Computed values

amorphous indium-zinc oxide (2:1 In:Zn), O atom (bonded to 2 In and 2 Zn at 1.97 to 2.41 Å), pristine structure from quench run 5 by r²SCAN (remark: such values missed their lab check; a learned potential made the glass) → C_Q(¹⁷O) -2.48 MHz, electric-field-gradient (EFG) asymmetry η 0.57
2H-MoSe2 (space group P63/mmc) with F replacing 2.08% of the Se atoms (6.7×10²⁰ cm⁻³), bulk layered crystal, periodic neutral dopants, undoped r2SCAN+rVV10 lattice, site symmetry m, no SOC by LAK on r2SCAN+rVV10 geometries (remark: not checked against measurements; another form is close in energy, and other methods may prefer it) → theoretical mean in-gap impurity-band position ⟨EIB⟩ − E_VBM (majority spin) 0.25 eV, theoretical lowest energy of the dopant-induced majority-spin band in the gap, referenced to the top of the valence band 0.21 eV, theoretical energy above Ev of the top of the majority-spin impurity band in the band gap 0.27 eV, occupancy of the majority-spin in-gap impurity band 100 %, F character of the majority-spin in-gap impurity band 5 %, weight of the majority-spin in-gap impurity band on the neighbors of F 60 %
amorphous In-Ga oxide (In:Ga = 3:1), In atom (neighbours O at 2.04, 2.07, 2.09, 2.26 and 2.29 Å; nearest metal Ga at 3.09 Å; 2.31 Å from the defect) at an O vacancy (charge +2; the missing O was bonded to 2 In and 2 Ga; nearest metals Ga at 2.3 Å, In at 2.3 Å, Ga at 2.4 Å, In at 2.6 Å and Ga at 3.4 Å) by HSE06 ΔSCF on r2SCAN geometries (remark: not checked against measurements; a learned potential made the glass; includes a lasting rearrangement of the glass; without the cell's charged background, about 0.2 eV higher per unit of positive charge) → ΔBE(In 3d) relative to the In mean in the defect-free film 0.39 eV
amorphous SiO2 with 4.1 OH groups/nm², B atom (in BHO; bonded to O, and to 2 O of the surface) of the adsorbed product of the step O-H* + O-B(OH)2* → (O)2B(OH)* + H2O (earlier: BCl3 binds at O-H and loses Cl as HCl, then H2O replaces the grafted group's Cl with OH, releasing HCl (twice)), 0.69 nm⁻² coverage by HSE06 ΔSCF on r2SCAN+rVV10 geometries (remark: not checked against measurements; one small patch, and a learned potential made the glass; the surface is metastable, as it has a lower form; the product may have lower forms) → ΔBE(B 1s) vs. gas-phase BCl3 (reference B bonded to 3 Cl) -0.86 eV
hexagonal La2O3 in P-3m1, N on O's site next to Zr on La's site, in its lowest form at each charge by DD-r2SCAN (remark: the supercell may bias an open shell's anisotropy; not checked against measurements) → ∂E^f/∂ε_biax, (001) plane, tensile ε > 0, q = +3, EF = VBM 13 meV/%, dE_f/dε for uniaxial stress ∥ [100] (ε > 0 in tension, q = +3, EF = E_VBM, min. over orientations) -23 meV/%, maximum strain derivative of the defect formation energy over orientations, uniaxial tension along [100], charge state +3, Fermi level at the VBM 27 meV/%
monoclinic HfO2 in No. 14, F_i center, q = -1 by HSE06 → distance between F and its nearest Hf neighbour 2.12 angstrom, radial force constant of the shortest F–Hf pair 5.4 eV/Å², distance between F and its 2nd closest neighboring Hf atom 2.21 angstrom, radial F–Hf force constant kr (2nd closest neighbouring Hf atom) 2.2 eV/Å², distance between F and its nearest O neighbour 2.24 angstrom, radial force constant of the shortest F–O pair 7.7 eV/Å²
Zn-substituted AlAs (F-43m, 3.12% Zn occupancy on the Al site, 6.8×10²⁰ cm⁻³), neutral dopants on a regular lattice, r2SCAN cell of the dopant-free crystal, SOC off by r²SCAN (remark: not checked against measurements) → εv − εF for the undoped host with a jellium background at matched hole concentration 0.143 eV
Ge(001)–GeO2 interface, O atom (bonded to 2 Ge at 1.72 to 1.79 Å with an angle of 136°; 4.2 Å from the defect's centre; 1.5 Å into the amorphous GeO2 from the interface) at interstitial H (charge -1; 3.9 Å into the amorphous GeO2 from the interface) in a stack by PBEsol ΔSCF on HSE06 geometries (remark: atoms' shifts narrowly missed their lab check; one small model of the interface; a bond of the stack has broken) → EB − ⟨EB⟩ for O 1s (average taken inside the amorphous GeO2 without the defect) -0.95 eV, initial-state contribution to the O 1s core-level shift relative to the mean line position inside defect-free amorphous GeO2 -0.40 eV, final-state shift ΔEFS(O 1s) vs. the mean line inside a-GeO2 without the defect -0.55 eV
gas-phase proton-transfer reaction WOCl3F + HF → WOCl2F2 + HCl by PW6B95-D3(BJ)//ωB97X-D3(BJ) (remark: the same calculation in ωB97M-V missed its lab check on activation energies) → ΔH‡(298 K) relative to separated reactants on the singlet surface 23.0 kJ mol⁻¹
4L-WSe2 in the AbA/CaC/BcB/CbC configuration, sites labeled bottom to top, uppercase for anions and lowercase for cations by optB86b-vdW (remark: not checked against measurements; sensitive to the choice of valence shells) → interlayer binding energy per interface 25.00 meV/Å²
amorphous gallium-zinc oxide (1:1 Ga:Zn), Ga atom (bonded to 4 O; 3.22 Å from the defect) at interstitial H (charge -1; as H on metal; nearest metals Zn at 1.6 Å, Zn at 2.0 Å, Zn at 3.2 Å, Ga at 3.2 Å and Zn at 3.5 Å) by HSE06 on r2SCAN geometries (remark: such values missed their lab check; a learned potential made the glass; usually not the lowest form at this charge; the sign means little, as η is near 1) → ⁷¹Ga quadrupole coupling C_Q (eQV_zz/h) 18.2 MHz
Mg-doped zinc-blende BeO (50% of cations replaced), σ = 0, single SQS configuration, Be24Mg24O48 by HSE06 on r2SCAN+rVV10 geometries (remark: not checked against measurements) → ΔE relative to wurtzite 77.0 meV per formula unit